[r²SCAN+U] Ba16Ni15MnO32 (P2/m, monoclinic) (remark: the magnetic order is undecided): magnetic moment = 0.05 Bohr magnetons per atom
[a fit to the RPA's screening (on r²SCAN's bands)] Si3As2H6 (I-43m, cubic): screening wave vector = 1.11 Å⁻¹